Computed values

PBEsol+U predicts that In$_3$Sc$_2$Ce [#123] has a volume of 22.7 Å³ per atom.
HSE06 gives FeY [#194] a minimum optical phonon frequency ω$_{min}$ at the Γ point (imaginary modes negative) of 97.79 cm^-1.
SCAN predicts that RhAgPtAl5 [P3m1] has a D(E) averaged from about 0.2 eV below to about 0.2 eV above E$_F$ of 0.195 states/eV per atom.
MACE-MPA-0 (machine-learned potential) predicts that NbHfF$_6$ [#123] (P4/mmm ordering, 67% unlike pairs) has a ΔE relative to the Fm$\bar{3}$m configuration of 10.09 meV/atom.
r2SCAN+rVV10 predicts that TiPd6Ge6 [P6/mmm] has a D(E) averaged from about 0.4 eV below to about 0.4 eV above E$_F$ of 0.483 states/eV per atom, a spin polarization ratio near the Fermi energy of 17.40 % and a maximum site-projected spin moment of 1.014 Bohr magnetons.
HSE06 gives InSn$_4$AuSb$_4$ [#3] (-1% uniaxial deformation along [001]) (remark: doubtful) a D(E) averaged from about 0.2 eV below to about 0.2 eV above E$_F$ of 0.423 states/eV per atom.
GGA-PBEsol gives Ga$_2$Pd$_5$Mg [#139] a bulk modulus of 155 GPa.
GGA-PBEsol gives AlIrZrCa [#216] a directionally averaged hole effective mass (harmonic mean) of 0.550 m0, a G$_H$ of 52.24 GPa, a polycrystalline Young's modulus (Hill) of 137.9 GPa, an elastic constant C$_{11}$ of 190.2 GPa and an elastic constant C$_{12}$ of 96.96 GPa.
EV93 predicts that ordered Hf$_{0.2}$Zr$_{0.8}$N [#139] (+1.2% biaxial strain parallel to (001)) has a D(E) averaged from about 0.2 eV below to about 0.2 eV above E$_F$ of 0.343 states/eV per atom.
HSE06 gives Cd$_2$MgTe$_3$ [#5] (under +3% shear between [100] and [010]) a theoretical lowest direct band-gap energy E$_{dir}$ of 1.588 eV.
HSE06 predicts that Be$_3$Cd$_3$Se$_2$Te$_4$ [#8] has a ΔH$_f$ of -0.57 eV/atom.
r²SCAN gives ScGaCl6 [C2] (remark: doubtful) a conduction-band effective mass of 1.56 m0.
r²SCAN predicts that Ba2AlGaSn2H2 [P3m1] (+1.5% uniaxial strain along [0001]) has an average Poisson strain of -0.221 %.
rVV10 predicts that ReV$_2$S$_6$ [#8] has a volume of 17.5 Å³ per atom.
rev-vdW-DF2 gives IrLaGe$_2$ [#63] a volume of 21.4 Å³ per atom.
PET-OMat-S (machine-learned potential) predicts that ZrCo2Sb [P63/mmc] has an elastic constant C$_{44}$ of 64.57 GPa, a Voigt-Reuss-Hill Poisson ratio ν$_{VRH}$ of 0.321, an aggregate compressional wave velocity V$_P$ of 5.290 km/s, a transverse sound velocity v$_t$ of the polycrystalline aggregate of 2.717 km/s and a Θ$_D$ (elastic) of 361.1 K.
HSE06 gives cassiterite (SnO$_2$) (under +1.5% shear between [110] and [001]) (remark: doubtful: two programs disagree under PBEsol) a theoretical lowest direct band-gap energy E$_{dir}$ of 2.900 eV. Measurements on unstrained SnO2 (P42/mnm) find a band gap of 3.6 eV (bulk).
GGA-PBEsol gives Zn$_3$Co [#139] a crystallographic density D$_x$ of 8.569 g/cc, an average distance from each atom to its closest neighbor of 2.527 angstrom, a lattice parameter a of 3.574 angstrom, a c of 7.739 angstrom and an average distance from the Zn site to its 12 nearest neighbors of 2.598 angstrom.
LDA predicts that a 2D form of SnCdSeTe (biaxial in-plane strain ε = +2%) has a minimum optical phonon frequency ω$_{min}$ at the Γ point (imaginary modes negative) of 14.72 cm^-1.
r²SCAN predicts that Al$_2$NiCo [#11] has a volume of 12.0 Å³ per atom.
GGA-PBEsol gives Cr$_2$CaSrO$_8$ [#119] a volume of 14.4 Å³ per atom.
r²SCAN gives LaMo2SiGeC [P4mm] a ΔH$_f$ of -0.51 eV/atom.
GGA-PBEsol gives Pd$_4$AuSb [#166] a D(E) averaged from about 0.2 eV below to about 0.2 eV above E$_F$ of 0.384 states/eV per atom, an elastic constant C$_{11}$ of 168.2 GPa, an elastic constant C$_{12}$ of 123.8 GPa, an elastic constant C$_{13}$ of 126.7 GPa, an elastic constant C$_{33}$ of 152.2 GPa and an elastic constant C$_{44}$ of -0.13 GPa.
evGW0@PBEsol gives Cs2KYBr6 [Fm-3m] (+1.2% biaxial strain in the (001) plane) a theoretical lowest direct band-gap energy E$_{dir}$ of 6.775 eV.